Relaxed structures from a DFT study of an ordered monolayer of the aminosilane C22H49NSi (O-H* + R-SiMe2(NMe2) → O-SiMe2R* + HNMe2, R = octadecyl) on hydroxylated monoclinic HfO2(001), with 7.6 bridging OH per nm²; 2.53 molecules per nm², 2 per cell

They can include metastable forms, forms that only their symmetry keeps from distorting, and reference structures, such as a clean host or a free molecule. Many lattices were held, and may come from another functional. Learned potentials proposed many of the starting structures, and made any amorphous part.

A slab (40 C, 96 H, 24 Hf, 54 O and 2 Si atoms), relaxed in rev-vdW-DF2 with the first 27 atoms held:
216
Lattice="-10.179 5.1842 0 -5.0895 -5.1842 0 0 0 60" pbc="T T F"
H -6.889 -3.223 1
H -11.978 1.961 1
H -6.889 1.961 1
O -6.349 -3.861 1.472
O -11.438 1.323 1.472
O -6.349 1.323 1.472
H -14.704 0.193 1.64
H -9.615 0.193 1.64
H -4.525 0.193 1.64
O -10.929 -1.299 1.774
O -5.84 -1.299 1.774
O -10.929 3.885 1.774
O -14.081 0.791 2.099
O -8.992 0.79 2.099
O -3.902 0.79 2.099
Hf -12.275 -0.218 2.691
Hf -7.185 -0.218 2.691
Hf -2.096 -0.218 2.691
Hf -5.11 -2.779 2.924
Hf -10.2 2.405 2.924
Hf -5.11 2.405 2.924
O -8.446 -1.747 3.217
O -3.356 -1.747 3.217
O -8.446 3.437 3.217
O -6.588 -3.959 4.028
O -11.677 1.225 4.028
O -6.588 1.225 4.028
O -11.229 -1.297 4.308
O -6.146 -1.296 4.316
O -11.233 3.89 4.31
O -4.283 -3.53 4.845
O -9.369 1.65 4.845
O -4.278 1.645 4.842
Hf -7.715 -2.415 5.208
Hf -2.626 -2.41 5.202
Hf -7.712 2.771 5.204
Hf -5.482 -4.967 5.659
Hf -10.567 0.212 5.658
Hf -5.483 0.216 5.664
O -8.871 -0.921 5.947
O -3.788 -0.919 5.949
O -8.867 4.281 5.927
O -7.053 -3.855 6.609
O -12.14 1.326 6.602
O -7.052 1.326 6.601
O -11.637 -1.353 6.872
O -6.552 -1.344 6.899
O -1.466 -1.347 6.873
O -9.831 0.871 7.55
O -4.741 -4.299 7.556
O -4.732 0.893 7.552
Hf -13.212 -0.239 7.814
Hf -8.122 -0.24 7.834
Hf -3.028 -0.232 7.827
Hf -5.887 -2.785 8.296
Hf -10.993 2.389 8.268
Hf -5.882 2.403 8.282
O -9.286 -1.708 8.631
O -4.214 -1.685 8.627
O -9.287 3.446 8.558
O -7.472 -3.902 9.198
O -12.576 1.283 9.177
O -7.444 1.269 9.172
O -12.091 -1.23 9.427
O -1.904 -1.232 9.442
O -6.996 -1.246 9.494
O -5.201 -3.382 10.29
O -10.301 1.769 10.266
O -5.193 1.79 10.322
Hf -8.52 2.764 10.505
Hf -8.496 -2.411 10.594
Hf -3.411 -2.404 10.563
Hf -11.554 0.219 10.791
Hf -6.429 0.209 10.816
Hf -1.337 0.223 10.792
O -9.635 4.458 11.158
O -9.7 -0.737 11.278
O -4.568 -0.74 11.33
H -14.11 -0.036 11.568
H -9.062 -0.021 11.585
H -3.924 -0.04 11.662
O -12.992 1.234 11.709
O -7.875 1.262 11.681
O -2.749 1.254 11.75
O -12.342 -1.366 11.992
O -2.049 -1.404 11.982
O -7.235 -1.316 12.09
H -6.674 3.171 12.434
H -5.389 -4.534 13.413
H -11.32 1.357 13.494
Si -1.759 -1.433 13.639
H -5.715 0.789 13.674
H -9.623 -2.163 13.814
Si -7.371 -1.117 13.762
H -9.518 4.377 13.775
H -4.193 -1.279 14.001
H -9.787 -0.392 13.958
C -0.297 -0.301 13.974
H -7.366 1.377 14.012
C -6.65 0.571 14.225
C -9.177 -1.255 14.257
H -3.424 0.296 14.256
C -11.467 2.055 14.338
H -5.514 -2.696 14.432
C -3.319 -0.784 14.447
H -12.263 -0.608 14.735
H -7.122 -3.335 14.759
C -6.508 -2.421 14.815
H -10.48 2.15 14.835
H -13.502 1.51 14.885
H -0.323 -0.014 15.039
H -6.385 0.603 15.294
C -12.486 1.448 15.316
H -9.255 -1.364 15.352
H -3.348 -0.956 15.534
C -12.197 -0.011 15.666
H -8.162 2.651 15.76
H -11.154 -0.109 16.017
H -12.511 2.053 16.245
C -6.385 -1.945 16.279
H -5.628 -1.142 16.332
H -14.179 -0.31 16.488
H -2.131 0.533 16.524
H -7.335 -1.482 16.612
C -13.139 -0.606 16.713
H -8.992 0.486 16.798
C -7.973 3.055 16.773
H -5.046 -3.494 16.999
H -6.941 2.742 17.031
C -6.007 -3.03 17.294
C -7.068 -4.116 17.476
H -9.994 2.696 17.452
H -8.041 -3.642 17.716
H -12.914 -0.178 17.71
C -8.961 2.422 17.75
H -9.886 -1.686 17.82
H -2.778 -1.596 17.771
C -8.843 0.902 17.814
H -7.811 0.624 18.107
H -5.82 -2.546 18.271
H -0.636 -0.393 18.34
H -10.866 0.536 18.486
C -1.623 0.056 18.565
C -2.658 -1.057 18.732
C -9.722 -1.267 18.834
C -9.835 0.255 18.777
H -5.662 1.335 18.849
H -8.815 2.847 18.763
H -3.649 -0.612 18.951
H -8.688 -1.549 19.114
H -13.593 1.438 19.07
H -11.738 -1.627 19.533
H -1.495 0.583 19.53
H -11.484 2.68 19.6
C -2.292 -2.058 19.828
C -10.704 -1.911 19.81
H -9.685 0.67 19.794
H -6.549 -0.826 19.869
C -5.5 1.752 19.863
C -3.32 -3.173 20.013
H -4.465 1.472 20.142
H -4.319 -2.73 20.193
H -9.042 4.501 20.316
H -7.514 1.396 20.573
H -10.538 -1.496 20.824
H -2.159 -1.519 20.784
C -6.479 1.105 20.841
H -7.385 -2.998 20.9
C -6.371 -0.417 20.884
H -12.129 0.669 21.018
H -5.334 -0.704 21.147
C -13.158 1.055 21.156
C -14.126 -0.123 21.272
H -4.979 -4.927 21.4
H -8.378 -0.794 21.604
H -9.647 2.36 21.554
H -3.208 0.055 21.835
C -7.209 -2.59 21.915
C -7.338 -1.069 21.87
H -6.304 1.514 21.856
H -13.142 1.617 22.111
H -6.166 -2.861 22.174
H -7.662 3.74 22.292
C -8.7 4.106 22.416
C -9.647 2.909 22.516
H -9.204 -2.948 22.676
H -10.685 3.27 22.654
H -10.272 0.208 22.81
C -8.165 -3.262 22.9
H -7.165 -0.656 22.882
C -2.993 0.396 22.865
H -1.953 0.084 23.077
H -13.8 -0.522 23.374
H -8.259 1.573 23.497
H -4.992 0 23.642
C -9.29 1.947 23.649
H -3.886 -1.39 23.761
C -3.947 -0.292 23.84
C -10.246 0.76 23.771
H -7.952 -2.902 23.925
H -11.276 1.134 23.93
H -10.906 -1.925 24.076
H -9.272 2.5 24.607
H -8.855 -0.595 24.726
C -9.877 -0.206 24.897
H -3.72 -0.016 24.883
C -10.848 -1.379 25.037
H -11.868 -0.99 25.223
H -6.457 1.101 25.362
H -9.46 -2.759 25.949
H -9.834 0.348 25.854
C -10.469 -2.357 26.15
C -6.374 1.676 26.299
H -7.381 2.05 26.544
H -10.392 -1.806 27.105
H -6.072 0.977 27.094

A slab (40 C, 96 H, 24 Hf, 54 O and 2 Si atoms), relaxed in rev-vdW-DF2 with the first 27 atoms held:
216
Lattice="-10.179 5.1842 0 -5.0895 -5.1842 0 0 0 60" pbc="T T F"
H -6.889 -3.223 1
H -11.978 1.961 1
H -6.889 1.961 1
O -6.349 -3.861 1.472
O -11.438 1.323 1.472
O -6.349 1.323 1.472
H -14.704 0.193 1.64
H -9.615 0.193 1.64
H -4.525 0.193 1.64
O -10.929 -1.299 1.774
O -5.84 -1.299 1.774
O -10.929 3.885 1.774
O -14.081 0.791 2.099
O -8.992 0.79 2.099
O -3.902 0.79 2.099
Hf -12.275 -0.218 2.691
Hf -7.185 -0.218 2.691
Hf -2.096 -0.218 2.691
Hf -5.11 -2.779 2.924
Hf -10.2 2.405 2.924
Hf -5.11 2.405 2.924
O -8.446 -1.747 3.217
O -3.356 -1.747 3.217
O -8.446 3.437 3.217
O -6.588 -3.959 4.028
O -11.677 1.225 4.028
O -6.588 1.225 4.028
O -11.23 -1.297 4.308
O -6.144 -1.297 4.314
O -11.234 3.889 4.314
O -4.28 -3.535 4.841
O -9.367 1.648 4.842
O -4.276 1.643 4.841
Hf -7.714 -2.414 5.207
Hf -2.627 -2.411 5.205
Hf -7.713 2.772 5.204
Hf -5.483 -4.966 5.661
Hf -10.568 0.214 5.657
Hf -5.481 0.215 5.663
O -8.874 -0.922 5.947
O -8.873 4.273 5.935
O -3.79 -0.925 5.956
O -7.054 -3.857 6.608
O -12.137 1.328 6.597
O -7.051 1.326 6.603
O -11.64 -1.351 6.873
O -6.552 -1.347 6.891
O -1.467 -1.343 6.889
O -4.733 -4.288 7.548
O -9.827 0.882 7.548
O -4.731 0.895 7.549
Hf -13.209 -0.235 7.816
Hf -8.12 -0.239 7.829
Hf -3.031 -0.232 7.834
Hf -5.889 -2.787 8.294
Hf -10.985 2.392 8.275
Hf -5.89 2.399 8.282
O -9.297 -1.7 8.626
O -4.222 -1.676 8.645
O -9.295 3.472 8.588
O -7.466 -3.906 9.193
O -12.563 1.287 9.166
O -7.459 1.273 9.18
O -12.089 -1.231 9.431
O -6.999 -1.24 9.468
O -1.914 -1.237 9.474
O -5.207 -3.392 10.293
O -10.287 1.77 10.277
O -5.191 1.777 10.301
Hf -8.512 2.772 10.529
Hf -8.497 -2.418 10.566
Hf -3.425 -2.399 10.574
Hf -11.54 0.219 10.785
Hf -6.431 0.206 10.811
Hf -1.337 0.203 10.816
O -9.647 4.455 11.215
O -9.699 -0.747 11.299
O -4.579 -0.747 11.369
H -9.055 -0.057 11.637
H -14.105 -0.033 11.588
H -3.928 -0.043 11.689
O -13.001 1.226 11.668
O -2.768 1.239 11.731
O -7.83 1.283 11.712
O -12.329 -1.347 11.994
O -7.252 -1.337 12.025
O -2.043 -1.41 12.07
H -6.678 3.197 12.466
H -5.142 -2.754 13.358
H -9.435 -2.738 13.574
Si -1.745 -1.63 13.727
Si -7.246 -1.532 13.706
H -12.875 1.256 13.828
H -9.432 3.35 13.795
H -6.421 -3.869 13.909
H -14.937 -0.112 13.889
H -7.225 0.888 13.872
H -11.131 1.229 14.045
C -5.982 -2.877 14.065
H -9.659 -1.05 14.112
C -9.018 -1.943 14.216
H -5.61 0.231 14.152
H -3.196 0.369 14.21
C -10.171 4.067 14.19
C -12.055 1.773 14.344
C -6.675 0.114 14.44
H -3.963 -1.148 14.728
C -3.006 -0.608 14.677
H -5.568 -2.843 15.085
H -9.095 -2.29 15.257
H -10.119 4.026 15.295
H -12.656 -0.456 15.377
H -2.666 -0.438 15.713
C -6.834 0.451 15.939
C -12.275 1.61 15.86
H -3.067 -3.115 16.129
H -6.374 1.444 16.104
H -7.91 0.588 16.155
H -7.285 -2.332 16.338
C -12.302 0.122 16.251
H -11.271 -0.235 16.446
H -11.51 2.15 16.453
H -5.254 -0.871 16.672
H -8.429 2.969 16.672
C -6.261 -0.529 16.978
H -14.224 0.163 17.236
C -7.168 -1.728 17.253
C -13.205 -0.23 17.435
H -8.183 -1.357 17.499
H -2.576 0.765 17.552
C -8.188 3.442 17.644
H -9.48 1.019 17.778
H -6.111 0.019 17.929
H -7.183 3.063 17.915
H -5.675 -3.022 18.157
C -6.704 -2.666 18.366
H -12.858 0.271 18.359
H -10.212 3.325 18.417
C -7.644 -3.865 18.511
H -3.589 1.687 18.666
C -9.2 2.957 18.682
H -3.065 -1.43 18.775
H -10.338 -1.075 18.836
C -9.217 1.431 18.772
H -8.191 1.071 18.984
H -6.644 -2.114 19.324
H -1.147 0.009 19.512
C -2.191 0.356 19.639
H -11.206 1.174 19.593
C -3.127 -0.851 19.72
H -8.966 3.388 19.674
C -10.111 -0.68 19.847
H -4.175 -0.497 19.786
C -10.171 0.847 19.811
H -6.073 1.945 19.861
H -3.695 -3.585 20.094
H -9.073 -0.998 20.068
H -12.1 -1.022 20.631
H -2.211 0.898 20.605
H -9.928 1.25 20.814
H -11.964 3.056 20.84
C -2.83 -1.77 20.904
C -11.058 -1.322 20.857
H -6.918 -0.236 20.87
C -5.868 2.338 20.877
C -3.776 -2.966 21.01
H -4.822 -2.605 21.037
H -4.825 2.043 21.109
H -9.443 4.721 21.412
H -7.857 1.973 21.644
H -2.885 -1.183 21.841
H -7.726 -2.432 21.903
H -10.843 -0.927 21.871
C -6.71 0.153 21.887
C -6.815 1.676 21.875
H -5.667 -0.143 22.116
H -12.633 1.005 22.221
C -13.686 1.348 22.238
C -14.612 0.135 22.341
H -5.485 -4.708 22.385
H -8.699 -0.23 22.644
H -10.084 2.635 22.681
C -7.533 -2.032 22.918
C -7.655 -0.51 22.887
H -3.551 0.611 22.863
H -6.609 2.066 22.891
H -3.607 -3.218 23.152
H -6.488 -2.312 23.161
H -8.168 4.087 23.488
C -9.222 4.422 23.541
C -10.137 3.201 23.632
H -9.522 -2.378 23.691
H -11.189 3.533 23.723
C -8.484 -2.698 23.911
H -7.461 -0.107 23.899
H -10.693 0.5 23.913
C -3.326 0.96 23.888
H -2.288 0.637 24.097
H -14.393 -0.17 24.474
H -5.324 0.601 24.686
H -8.747 1.924 24.688
H -4.238 -0.804 24.808
C -9.796 2.263 24.791
H -8.266 -2.333 24.934
C -4.282 0.295 24.877
C -10.716 1.045 24.878
H -11.763 1.384 25.005
H -11.307 -1.684 25.144
H -9.841 2.825 25.745
H -9.315 -0.271 25.86
H -4.04 0.578 25.915
C -10.354 0.08 26.006
C -11.296 -1.12 26.092
H -12.331 -0.799 26.294
H -10.998 -1.818 26.89
H -10.359 0.626 26.968

A slab (40 C, 96 H, 24 Hf, 54 O and 2 Si atoms), relaxed in rev-vdW-DF2 with the first 27 atoms held:
216
Lattice="-10.179 5.1842 0 -5.0895 -5.1842 0 0 0 60" pbc="T T F"
H -6.889 -3.223 1
H -11.978 1.961 1
H -6.889 1.961 1
O -6.349 -3.861 1.472
O -11.438 1.323 1.472
O -6.349 1.323 1.472
H -14.704 0.193 1.64
H -9.615 0.193 1.64
H -4.525 0.193 1.64
O -10.929 -1.299 1.774
O -5.84 -1.299 1.774
O -10.929 3.885 1.774
O -14.081 0.791 2.099
O -8.992 0.79 2.099
O -3.902 0.79 2.099
Hf -12.275 -0.218 2.691
Hf -7.185 -0.218 2.691
Hf -2.096 -0.218 2.691
Hf -5.11 -2.779 2.924
Hf -10.2 2.405 2.924
Hf -5.11 2.405 2.924
O -8.446 -1.747 3.217
O -3.356 -1.747 3.217
O -8.446 3.437 3.217
O -6.588 -3.959 4.028
O -11.677 1.225 4.028
O -6.588 1.225 4.028
O -11.233 -1.297 4.313
O -6.144 -1.295 4.311
O -11.23 3.888 4.309
O -4.281 -3.531 4.848
O -9.368 1.645 4.843
O -4.28 1.651 4.841
Hf -7.714 -2.412 5.203
Hf -2.623 -2.411 5.205
Hf -7.715 2.771 5.206
Hf -5.477 -4.972 5.658
Hf -10.573 0.214 5.662
Hf -5.48 0.217 5.659
O -8.879 -0.925 5.95
O -3.776 -0.904 5.931
O -8.867 4.273 5.938
O -7.047 -3.855 6.602
O -12.144 1.325 6.608
O -7.052 1.326 6.605
O -1.458 -1.353 6.874
O -11.644 -1.347 6.89
O -6.553 -1.345 6.881
O -9.826 0.885 7.545
O -4.742 -4.314 7.556
O -4.732 0.893 7.551
Hf -13.213 -0.244 7.833
Hf -8.121 -0.234 7.825
Hf -3.023 -0.232 7.818
Hf -5.891 -2.79 8.275
Hf -10.981 2.392 8.279
Hf -5.892 2.396 8.288
O -9.317 -1.674 8.642
O -4.189 -1.726 8.57
O -9.275 3.443 8.59
O -7.473 -3.893 9.178
O -12.552 1.267 9.191
O -7.468 1.274 9.184
O -1.897 -1.219 9.437
O -12.086 -1.245 9.479
O -7.008 -1.235 9.453
O -5.197 -3.395 10.274
O -10.278 1.761 10.293
O -5.219 1.798 10.284
Hf -3.405 -2.41 10.518
Hf -8.494 2.744 10.543
Hf -8.529 -2.392 10.567
Hf -11.522 0.196 10.83
Hf -6.419 0.195 10.802
Hf -1.371 0.247 10.802
O -4.539 -0.72 11.175
O -9.685 4.448 11.174
O -9.668 -0.75 11.398
H -14.14 -0.064 11.552
H -3.923 -0.003 11.552
H -9.012 -0.048 11.711
O -7.847 1.222 11.723
O -2.876 1.237 11.681
O -12.891 1.304 11.733
O -7.079 -1.447 12.027
O -2.148 -1.338 11.995
O -12.384 -1.322 12.054
H -11.765 3.187 12.442
H -5.106 -3.922 12.805
H -9.73 2.322 13.272
Si -6.574 -2.012 13.539
H -4.245 -1.312 13.528
C -5.876 -3.771 13.586
H -1.558 0.633 13.553
H -5.55 2.273 13.657
Si -7.604 3.625 13.699
H -10.06 4.028 13.733
C -9.408 3.161 13.91
H -5.2 0.069 14.038
C -5.096 -1.02 14.17
H -13.157 0.764 14.219
H -6.95 1.299 14.176
H -10.47 0.462 14.305
C -6.454 2.274 14.287
H -5.322 -3.903 14.533
H -8.681 -2.835 14.55
H -8.643 -1.054 14.562
C -8.033 -1.959 14.711
C -12.56 0.002 14.752
H -9.55 2.845 14.953
H -2.619 -1.229 15.103
C -11.197 0.602 15.131
H -11.315 1.695 15.232
H -6.143 2.399 15.335
C -4.705 -1.326 15.627
H -13.133 -0.23 15.675
H -4.773 -2.413 15.831
H -7.697 -1.981 15.762
H -8.618 0.793 15.796
C -3.273 -0.878 15.926
H -3.219 0.229 15.898
H -5.408 -0.846 16.334
H -10.356 -0.997 16.365
C -10.553 0.09 16.428
H -10.837 3.975 16.587
C -9.245 0.839 16.706
H -6.532 0.908 16.949
H -9.475 1.912 16.853
C -2.702 -1.386 17.249
H -2.725 -2.495 17.255
H -11.261 0.232 17.269
C -1.269 -0.903 17.458
H -1.257 0.206 17.451
H -8.219 -0.723 17.818
C -8.394 0.369 17.888
C -7.049 1.106 17.907
H -7.238 2.198 17.921
H -4.269 1.227 18.008
H -8.768 4.001 17.976
H -3.339 -1.059 18.094
H -10.77 2.676 18.749
C -10.778 3.785 18.737
H -14.463 0.237 18.832
H -8.935 0.539 18.838
H -10.045 -2.604 18.912
C -9.351 4.313 18.866
C -4.766 1.49 18.963
H -7.056 -3.554 19.089
H -5.921 -0.343 19.057
C -6.105 0.75 19.055
H -11.722 -1.029 19.311
H -1.194 -1.088 19.618
C -7.562 -3.265 20.032
H -7.734 -2.173 19.961
H -6.59 0.982 20.023
C -3.819 1.197 20.129
C -8.613 3.87 20.127
H -4.762 -3.16 20.207
C -12.297 -0.721 20.207
H -3.643 0.105 20.193
H -12.369 0.384 20.151
H -8.555 2.764 20.158
H -9.566 -0.789 20.589
H -9.194 4.172 21.02
C -5.277 -2.868 21.144
H -5.421 -1.772 21.083
H -4.315 1.48 21.079
C -6.641 -3.558 21.218
H -1.399 0.531 21.3
H -10.231 0.63 21.405
H -12.658 2.381 21.383
C -11.514 -1.105 21.461
C -10.125 -0.47 21.489
H -6.332 2.976 21.519
H -7.384 -0.454 21.788
H -7.148 -3.253 22.154
C -4.383 -3.197 22.342
C -3.014 -2.515 22.309
H -3.152 -1.417 22.251
H -4.242 -4.294 22.401
H -12.081 -0.796 22.359
H -8.068 0.974 22.572
H -10.411 2.725 22.603
C -9.294 -0.798 22.729
C -7.925 -0.118 22.694
H -9.162 -1.895 22.805
H -5.188 -0.047 22.871
H -4.909 -2.91 23.275
C -12.329 2.329 23.525
C -10.958 3.005 23.525
H -11.087 4.104 23.481
H -9.845 -0.491 23.639
H -12.194 1.231 23.579
H -5.825 1.392 23.676
C -5.68 0.301 23.801
C -7.047 -0.375 23.919
H -2.924 0.353 23.861
H -8.157 3.031 23.852
H -6.908 -1.466 24.053
H -2.695 -2.573 24.447
H -8.612 -3.379 24.669
C -10.108 2.644 24.745
C -8.738 3.321 24.743
H -8.838 4.42 24.73
H -7.563 -0.015 24.83
C -3.377 0.717 24.802
H -9.98 1.546 24.784
C -4.743 0.051 24.982
H -4.605 -1.04 25.118
H -8.146 3.048 25.631
H -10.657 2.919 25.664
H -6.524 -4.244 25.783
H -5.214 0.418 25.914
C -2.415 0.469 25.962
H -2.244 -0.61 26.113
H -2.815 0.876 26.905

A slab (40 C, 96 H, 24 Hf, 54 O and 2 Si atoms), relaxed in rev-vdW-DF2 with the first 27 atoms held:
216
Lattice="-10.179 5.1842 0 -5.0895 -5.1842 0 0 0 60" pbc="T T F"
H -6.889 -3.223 1
H -11.978 1.961 1
H -6.889 1.961 1
O -6.349 -3.861 1.472
O -11.438 1.323 1.472
O -6.349 1.323 1.472
H -14.704 0.193 1.64
H -9.615 0.193 1.64
H -4.525 0.193 1.64
O -10.929 -1.299 1.774
O -5.84 -1.299 1.774
O -10.929 3.885 1.774
O -14.081 0.791 2.099
O -8.992 0.79 2.099
O -3.902 0.79 2.099
Hf -12.275 -0.218 2.691
Hf -7.185 -0.218 2.691
Hf -2.096 -0.218 2.691
Hf -5.11 -2.779 2.924
Hf -10.2 2.405 2.924
Hf -5.11 2.405 2.924
O -8.446 -1.747 3.217
O -3.356 -1.747 3.217
O -8.446 3.437 3.217
O -6.588 -3.959 4.028
O -11.677 1.225 4.028
O -6.588 1.225 4.028
O -11.232 -1.297 4.312
O -6.144 -1.295 4.313
O -11.23 3.887 4.308
O -4.281 -3.532 4.846
O -9.365 1.643 4.842
O -4.281 1.652 4.844
Hf -7.715 -2.412 5.204
Hf -2.624 -2.411 5.204
Hf -7.713 2.769 5.206
Hf -5.479 -4.972 5.658
Hf -10.57 0.214 5.661
Hf -5.48 0.217 5.662
O -3.778 -0.905 5.933
O -8.87 4.268 5.938
O -8.879 -0.927 5.955
O -7.05 -3.856 6.604
O -12.141 1.325 6.602
O -7.051 1.326 6.607
O -1.46 -1.351 6.872
O -11.641 -1.348 6.886
O -6.554 -1.346 6.886
O -9.822 0.89 7.546
O -4.744 -4.312 7.553
O -4.733 0.891 7.556
Hf -13.211 -0.242 7.825
Hf -8.119 -0.233 7.83
Hf -3.027 -0.234 7.82
Hf -5.897 -2.793 8.277
Hf -10.98 2.397 8.275
Hf -5.886 2.4 8.291
O -9.313 -1.67 8.649
O -4.194 -1.73 8.569
O -9.286 3.463 8.604
O -7.479 -3.895 9.185
O -12.548 1.27 9.175
O -7.464 1.279 9.189
O -1.901 -1.222 9.435
O -12.088 -1.242 9.461
O -7.004 -1.232 9.464
O -5.198 -3.407 10.277
O -10.284 1.767 10.292
O -5.212 1.808 10.297
Hf -3.412 -2.416 10.512
Hf -8.499 2.75 10.546
Hf -8.517 -2.39 10.584
Hf -11.517 0.195 10.807
Hf -6.421 0.209 10.808
Hf -1.374 0.237 10.805
O -4.534 -0.719 11.164
O -9.704 4.433 11.239
O -9.665 -0.747 11.397
H -14.15 -0.065 11.581
H -3.922 -0.018 11.564
H -9.013 -0.039 11.712
O -7.86 1.229 11.731
O -2.846 1.246 11.702
O -12.913 1.278 11.701
O -12.37 -1.351 12.011
O -7.072 -1.411 12.044
O -2.152 -1.351 11.997
H -11.751 3.19 12.442
H -5.153 -3.81 12.983
Si -6.546 -1.834 13.596
H -4.149 -1.335 13.638
H -5.477 2.227 13.642
H -5.009 0.186 13.74
H -1.612 0.808 13.738
H -9.592 2.475 13.676
Si -7.428 3.721 13.686
C -5.919 -3.608 13.758
H -12.29 1.005 13.884
H -9.888 4.226 13.931
C -5.017 -0.849 14.122
C -9.215 3.389 14.168
H -6.895 1.367 14.299
C -6.353 2.323 14.306
H -10.805 0.154 14.371
C -11.911 0.144 14.458
H -8.814 -2.194 14.569
H -5.379 -3.692 14.72
H -8.332 -0.484 14.677
C -7.969 -1.521 14.776
H -2.625 -0.758 15.34
H -5.98 2.512 15.327
H -9.264 3.213 15.256
C -4.756 -0.813 15.641
H -3.358 0.83 15.576
H -7.663 -1.674 15.826
C -3.379 -0.214 15.944
C -12.331 0.298 15.929
H -13.419 0.495 15.965
H -9.569 0.962 15.99
H -4.805 -1.836 16.067
H -11.638 2.347 16.077
H -5.541 -0.228 16.158
H -12.177 -0.651 16.483
C -11.582 1.412 16.668
H -0.857 -0.104 16.855
C -10.119 1.062 16.944
H -7.428 1.776 16.997
H -6.673 -3.74 17.304
C -2.938 -0.241 17.41
H -10.069 0.063 17.423
H -9.513 3.094 17.401
C -1.545 0.372 17.584
H -12.087 1.622 17.627
H -2.929 -1.288 17.773
C -9.398 2.077 17.828
H -3.67 0.302 18.039
C -7.912 1.766 17.993
H -5.246 2.598 17.966
H -14.173 0.398 18.278
H -7.79 0.731 18.373
H -12.464 -1.409 18.587
H -4.693 -3.249 18.802
H -9.886 2.116 18.82
C -7.184 2.737 18.921
H -8.112 -1.865 18.958
C -0.937 0.239 18.981
C -5.677 2.498 18.983
C -4.629 -4.326 19.06
H -0.883 -0.832 19.258
H -5.483 1.45 19.29
H -10.246 -0.69 19.633
H -12.106 0.867 19.637
H -1.6 0.719 19.727
C -10.041 -1.736 19.934
H -7.612 2.666 19.939
C -8.532 -1.965 19.98
H -5.86 -1.179 19.972
H -12.799 2.406 20.162
H -8.334 -3.011 20.287
C -14.113 0.706 20.414
C -12.718 1.335 20.432
H -7.987 0.031 20.613
H -14.037 -0.369 20.67
C -7.8 -1.015 20.925
H -9.999 1.41 20.901
H -10.461 -1.844 20.954
C -6.293 -1.264 20.989
H -3.595 -0.56 21.057
H -4.557 -4.016 21.204
H -6.112 -2.31 21.309
H -10.695 2.928 21.483
H -5.71 0.73 21.596
C -10.588 1.853 21.727
C -11.971 1.202 21.759
H -8.229 -1.107 21.943
C -5.562 -0.314 21.936
H -11.867 0.129 22.015
C -4.066 -0.602 22.06
H -7.851 1.978 22.13
H -1.345 -0.018 22.266
H -3.926 -1.64 22.42
H -3.429 1.393 22.608
H -12.569 1.657 22.573
H -8.571 3.462 22.766
H -6.027 -0.374 22.941
C -3.348 0.361 23.005
C -9.798 1.701 23.027
C -8.431 2.385 22.981
C -1.876 0.019 23.237
H -9.664 0.625 23.246
H -5.702 2.625 23.324
H -14.395 0.518 23.565
H -6.272 -3.172 23.712
H -1.804 -1.002 23.662
H -10.387 2.116 23.869
H -11.555 -1.135 24.045
H -3.874 0.37 23.98
C -6.257 -4.181 24.169
C -6.275 2.971 24.207
C -7.611 2.229 24.261
C -4.817 -4.583 24.485
H -8.609 -1.999 24.495
H -7.429 1.153 24.453
H -9.871 4.805 24.991
H -6.832 -4.096 25.109
H -4.326 -3.848 25.142
H -8.2 2.598 25.124
H -9.368 -0.568 25.201
C -9.171 -1.64 25.379
C -10.504 -2.387 25.459
H -5.222 1.719 25.628
H -11.068 -2.036 26.345
H -7.344 -1.281 26.528
C -8.312 -1.796 26.633
H -8.106 -2.858 26.845
H -8.822 -1.376 27.515
